Calculated properties

According to DFT-HSE06, Cu<sub>2</sub>PtNiAl<sub>4</sub> [Pmmm, no. 47] (remark: doubtful: it includes the strain energy of another functional's geometry) has an energy relative to the P4/mmm ordering of 11.10 meV atom⁻¹.
According to SCAN+rVV10, Nb<sub>3</sub>W<sub>4</sub>Mo [I4/mmm, no. 139] (ordered, space group I4/mmm, 50% unlike pairs) (remark: doubtful: it includes the strain energy of another functional's geometry) has an energy relative to the P4/mmm ordering of -1.705 meV atom⁻¹.
According to RPA@r²SCAN, Pb4SSeTe2 [P4mm] has an energy relative to the P4/mmm ordering of -25.18 meV atom⁻¹.
According to OFR2, PtPdSb<sub>4</sub> [Fd-3m, no. 227] (remark: doubtful: it includes the strain energy of another functional's geometry) has an energy relative to the P4/mmm ordering of 0.866 meV atom⁻¹.
At the MACE-MPA-0 (machine-learned potential) level, InZrN<sub>2</sub> [R-3m, no. 166] shows an energy relative to the P4/mmm ordering of 60.31 meV atom⁻¹.
At the MS2 level, Ti3W2Rh [I4/mmm] (I4/mmm order with 67% unlike pairs) (remark: doubtful: it includes the strain energy of another functional's geometry) shows an energy relative to the P4/mmm ordering of 14.27 meV atom⁻¹.
According to SG4, Cu<sub>9</sub>In<sub>2</sub>Ge [I4/mmm, no. 139] (ordered, space group I4/mmm, 67% unlike pairs) (remark: doubtful: it includes the strain energy of another functional's geometry) has an energy relative to the P4/mmm ordering of 9.648 meV atom⁻¹.
At the mBEEF level, CaSnS2 [Fd-3m] (remark: doubtful: it includes the strain energy of another functional's geometry) shows an energy relative to the P4/mmm ordering of 46.97 meV atom⁻¹.
According to GAM, Sc<sub>4</sub>Ru<sub>3</sub>Pd [Cmmm, no. 65] (remark: doubtful) has an energy relative to the P4/mmm ordering of -9.467 meV atom⁻¹.
At the DFT-r2SCAN level, La<sub>2</sub>AsN [R-3m, no. 166] shows an energy relative to the P4/mmm ordering of -230.3 meV atom⁻¹.
At the r²SCAN+SOC level, HfPd<sub>6</sub>Al [Amm2, no. 38] (remark: doubtful: it includes the strain energy of another functional's geometry) shows an energy relative to the P4/mmm ordering of 10.75 meV atom⁻¹.
At the r²SCAN-L level, Ti3RuZn2 [I4/mmm] (I4/mmm order with 56% unlike pairs) (remark: doubtful: it includes the strain energy of another functional's geometry) shows an energy relative to the P4/mmm ordering of 24.05 meV atom⁻¹.
According to BEEF-vdW, Ti<sub>4</sub>FeCo<sub>3</sub> [I4/mmm, no. 139] (ordered, space group I4/mmm, 42% unlike pairs) (remark: doubtful: it includes the strain energy of another functional's geometry) has an energy relative to the P4/mmm ordering of 0.267 meV atom⁻¹.
At the MS-B86bl level, Y<sub>3</sub>ZnGa<sub>2</sub> [I4/mmm, no. 139] (ordered, space group I4/mmm, 56% unlike pairs) (remark: doubtful: it includes the strain energy of another functional's geometry) shows an energy relative to the P4/mmm ordering of -4.337 meV atom⁻¹.
At the DFT-PBEsol level, Ca<sub>3</sub>PbSe<sub>4</sub> [I4/mmm, no. 139] shows an energy relative to the P4/mmm ordering of 0.363 meV atom⁻¹ and a m<sub>h</sub>* (harmonic average over directions) of 0.166 m_0.
At the RPA@r²SCAN level, Sc<sub>2</sub>AsSb [R-3m, no. 166] shows an energy relative to the P4/mmm ordering of -51.63 meV atom⁻¹.